Calculated properties

Task: estimate the r2SCAN ΔSCF result for a Zr atom (bonded to 7 O at 2.09 to 2.39 Å; 2.3 Å from the defect's centre; 3.1 Å into the monoclinic ZrO2(010) from the electrode's outer plane) at an O vacancy (2.0 Å into the monoclinic ZrO2(010) from the electrode's outer plane) in a stack of monoclinic ZrO2(010) between TiN(001) electrodes with 5.5 more O per nm² (remark: atoms' shifts narrowly missed their lab check; one small model of the interface; includes a wider rearrangement of the stack; atoms move off their sites; the defect has rebonded away from its first site; a final state screened by an electron from the metal, up to 1 eV under the poorly screened one; the oxide's binding energies are probably too high).
Answer: Zr 3d core-level shift relative to the free ZrF4 molecule (solid BE from E_F, molecular BE from E_vac) -8.87 eV

Q: What does LAK + Boltzmann transport with a constant mean free path give for TaPd (P4/nmm) (r2SCAN structure) (remark: the same calculation in r2SCAN missed its lab check; a component's sign depends on the scattering that is assumed; so anisotropic that a polycrystal's value can lie far from the mean)?
A: The ordinary low-field Hall coefficient R_H for B ∥ a at 295 K (negative for electrons) is 1.28 ×10⁻¹⁰ m³/C, the low-field ordinary R_H (295 K, H ∥ c) is 0.089 ×10⁻¹⁰ m³/C and the orientation-averaged normal Hall coefficient at 295 K (low field, negative for n-type conduction) is 0.883 ×10⁻¹⁰ m³/C.